Simulation summary

Pt5Ga [P2/m]; OFR2; electronic DOS in a window of about ±0.4 eV centered on the Fermi energy 0.797 states/eV per atom
HfZr2Ru3 [P4/mmm]; DFT-LDA; electronic DOS in a window of about ±0.4 eV centered on the Fermi energy 0.372 states/eV per atom
HfMoSi4C6 [Pmm2]; GGA-PBEsol; electronic DOS in a window of about ±0.4 eV centered on the Fermi energy 0.182 states/eV per atom; G_VRH 72.91 GPa; VRH-averaged elastic modulus E 196.1 GPa; ν_VRH 0.344; isotropic aggregate VP 7.469 km/s; speed of sound (shear waves, polycrystal) 3.639 km/s
Cu2VTeS3 [Cm]; rVV10; electronic DOS in a window of about ±0.4 eV centered on the Fermi energy 0.496 states/eV per atom; highest zone-center phonon frequency of the computed cell 445.8 cm⁻¹; mixing energy relative to Cu2VS4 and Cu2VTe4 in the P-42m structure -17.02 meV/atom
Sr2Au2PSb [Amm2]; r²SCAN; electronic DOS in a window of about ±0.4 eV centered on the Fermi energy 0.185 states/eV per atom; highest zone-center phonon frequency of the computed cell 237.4 cm⁻¹
V2Pd8NiRu [C2/m], +2.4% uniaxial strain along [010]; BEEF-vdW; electronic DOS in a window of about ±0.4 eV centered on the Fermi energy 1.153 states/eV per atom
PdTeSe [P21/c], +1.6% uniaxial strain along [010]; rVV10; electronic DOS in a window of about ±0.4 eV centered on the Fermi energy 0.599 states/eV per atom; strain energy per atom 0.927 meV/atom; axial stress under uniaxial loading (tensile positive) 0.680 GPa
TaV4 [I4/m]; BEEF-vdW; electronic DOS in a window of about ±0.4 eV centered on the Fermi energy 1.628 states/eV per atom
Sn3Pb [Pm-3m]; DFT-LDA (remark: doubtful); electronic DOS in a window of about ±0.4 eV centered on the Fermi energy 0.460 states/eV per atom
ScAlB4 [P6/mmm], 1 + 1 superlattice; mBEEF; electronic DOS in a window of about ±0.4 eV centered on the Fermi energy 0.176 states/eV per atom
Hg3Ga3S3Te2Se [P31m]; HSE06+D3(BJ); electronic DOS in a window of about ±0.4 eV centered on the Fermi energy 0.179 states/eV per atom
ZrTe2Cl2 [C2/m]; DFT-LDA; electronic DOS in a window of about ±0.4 eV centered on the Fermi energy 0.199 states/eV per atom
Li2MgIr3Ni3Ga3 [Imm2]; AM05; electronic DOS in a window of about ±0.4 eV centered on the Fermi energy 0.315 states/eV per atom
WMo2 [Fmmm]; r²SCAN; electronic DOS in a window of about ±0.4 eV centered on the Fermi energy 0.542 states/eV per atom; highest zone-center phonon frequency of the computed cell 268.3 cm⁻¹
Sc6PtAuIn4 [I4/mmm]; HSE; electronic DOS in a window of about ±0.4 eV centered on the Fermi energy 0.470 states/eV per atom
La2Fe2Al2C [C2/m]; HSE; electronic DOS in a window of about ±0.4 eV centered on the Fermi energy 0.362 states/eV per atom
AuCu4In3 [Pmm2]; MS-B86bl; electronic DOS in a window of about ±0.4 eV centered on the Fermi energy 0.396 states/eV per atom
Mg3Cd3Pt4Au2 [I4/mmm]; rev-vdW-DF2; electronic DOS in a window of about ±0.4 eV centered on the Fermi energy 0.279 states/eV per atom
NbW2Mo9 [Immm], +1.5% biaxial strain in the (010) plane; MN15-L; electronic DOS in a window of about ±0.4 eV centered on the Fermi energy 0.588 states/eV per atom
Ru4Ni2Al3Ga3 [I4/mmm]; HSE; electronic DOS in a window of about ±0.4 eV centered on the Fermi energy 0.340 states/eV per atom; highest zone-center phonon frequency of the computed cell 336.0 cm⁻¹
Ta10CoIr [C2/m]; r2SCAN+rVV10; electronic DOS in a window of about ±0.4 eV centered on the Fermi energy 0.682 states/eV per atom; spin polarization ratio near the Fermi energy 4.36 %; highest spin moment of any atom 1.430 μB; mixing energy relative to Ta5Ir and Ta5Co in the Cmmm structure 3.269 meV/atom
AsSe (arsenic monoselenide) [R-3m]; HSE; electronic DOS in a window of about ±0.4 eV centered on the Fermi energy 0.589 states/eV per atom
Sc6Bi2SbS3 [C2/m], +1.6% uniaxial strain along [010], other dimensions held; HSE; electronic DOS in a window of about ±0.4 eV centered on the Fermi energy 0.384 states/eV per atom; strain energy per atom 2.358 meV/atom; axial stress under uniaxial loading (tensile positive) 2.155 GPa
ZnYAl4 [P-3m1]; SCAN; electronic DOS in a window of about ±0.4 eV centered on the Fermi energy 0.445 states/eV per atom